First-principles data

| compound | case | method | remark | result |
|---|---|---|---|---|
| amorphous In-Ga-Zn-O (In:Ga:Zn = 1:3:2) | O atom (neighbours Ga at 1.88 Å (which has 4 O), Ga at 1.90 Å (4 O), Ga at 1.99 Å (5 O); 3.3 Å from the defect) at an O vacancy (charge +2; the missing O was bonded to 1 In, 1 Ga and 1 Zn; nearest metals Zn at 2.4 Å, In at 2.5 Å, Ga at 2.8 Å, Zn at 3.1 Å and Zn at 3.3 Å) | r2SCAN meta-GGA | such values missed their lab check; a learned potential made the glass | oxygen-17 quadrupolar coupling C_Q 4.43 MHz; electric field gradient asymmetry parameter 0.26 |
| 4H-carborundum | H_i, 4H polytype, charge 0, spin 1/2, about C3v symmetry, nucleus: Si with 4 C at 1.89 to 1.91 Å and 1 H at 1.94 Å, 1.94 Å from the atom with the most spin, mean of 3 alike | DD-PBE0 on HSE06 geometries | this charge is never the stable one | ∫(ρ↑ − ρ↓) dV over the atom's Voronoi cell 0.016 electrons |
| gas-phase reaction Ru(C6H6) + Si(OH)(NH2)3 → RuH(OSi(NH2)3)(C6H6) | second reactant: a molecular model of a silanol on nitride; surface modeled: silicon nitride | ωB97X-D3(BJ) | - | Ru Hirshfeld charge (product) 0.40 e |
| H-covered diamond(111) | reaction H* + H* → H2(g) (recombinative desorption) at two neighbouring top atoms (C-H and C-H), 0.88 nm² cell | r²SCAN+rVV10 | - | H-H distance at the transition state (a bond that the reaction forms) 0.81 Å; C-H distance at the transition state (a bond that the reaction breaks, shorter of two) 1.97 Å; C-H distance at the transition state (a bond that the reaction breaks, longer of two) 1.99 Å; lower limit of the transition-state imaginary vibrational frequency 631 cm-1 |
| Si32P4O74 supercell representing PSG with Si/P = 8 | reaction P=O + H2O → P(OH)-OH of one molecule with one P=O bond, at one 1.45 Å bond picked for a low transition state and for a low product, with the attacked P bonded to 4 O, and the double bond's O to 1 P | PBE0-D3(BJ) on r²SCAN+rVV10 geometries | barely checked against measurements; the glass is a bond-switching model; probably about 0.2 eV too low, to judge by coupled cluster on molecules | E(TS) − E(free molecule) − E(empty glass) 0.98 eV; E_act with respect to the molecule's most favorable state next to the bond 1.22 eV |
| dissociation of adsorbed Al(N(CH3)3) into adsorbed Al and adsorbed N(CH3)3 on Al/Co-terminated CoAl(110) | - | optB88-vdW//rev-vdW-DF2 | this method puts whole depositions too far uphill | reaction energy with each species adsorbed separately 0.48 eV |
| OH-terminated α-cristobalite SiO2(101) bearing 4.9 single Si–OH groups per square nanometer | Br atom (bonded to Zr; one of 4 alike) of intact adsorbed ZrBr4, surface coverage 0.61 nm⁻² | PBEsol ΔSCF on r²SCAN+rVV10 geometries | its lab check passed, but had no case like this | Br 3d5/2 XPS binding energy referred to the vacuum level of the surface before adsorption and calibrated to a single measured peak 74.63 eV |
| gas-phase reaction Al(CH3CH(CH3)O)(CH3)2 + Si(OH)(CH3)(OSiH3)2 → Al(OSi(CH3)(OSiH3)2)(CH3CH(CH3)O)(CH3) + CH4 | second reactant: a molecular model of a silanol beside a methyl; surface modeled: a low-k organosilicate | transition-state theory with Eckart tunneling on ωB97M-V//ωB97X-D3(BJ) | not checked against measurements; overstated, as the saddle lies below the reactants | log10 of the high-pressure-limit rate constant (cm³ molecule⁻¹ s⁻¹) at 100 °C -13.6; log10 of the high-pressure-limit rate constant (cm³ molecule⁻¹ s⁻¹) at 200 °C -14.6; log10 of the high-pressure-limit rate constant (cm³ molecule⁻¹ s⁻¹) at 300 °C -15.3; log10 of the high-pressure-limit rate constant (cm³ molecule⁻¹ s⁻¹) at 400 °C -15.7 |